crystal  space group  system  theory  remark  result  measured
monoclinic TiMo$_{3}$S$_{7}$Se  Pm  neutral Mo-site vacancy (next to 4 S and 2 Se), 24-atom simulation cell  r2SCAN+D3(BJ)  doubtful: the cell, or its vacuum, may be too small for this result  DOS within ~0.4 eV of E$_{F}$ 0.436 states/eV per atom  -
tetragonal MnAl$_{3}$  P4$_{2}$/mnm  -  PET-OMat-S (machine-learned potential)  -  formation energy -0.22 eV atom⁻¹  MnAl3 (phase not stated): formation enthalpy = -15.3 kcal/mol (298 K)